DFT results

At the TASK level, a Si dangling bond (backed by two Si and one Ge, a model of the Pb1 centre) near the interface of SiO2 on Si0.5Ge0.5(001) pseudomorphic to Si (z = 1.0 Å into Si0.5Ge0.5, with z = 0 at interface 1) (remark: one site in one model; one charge is only metastable; the same calculation in HSE06 failed its lab check on Si and SiC) shows a thermodynamic charge transition level ε(+1/0) referenced to the Si0.5Ge0.5 valence band maximum of -0.63 eV.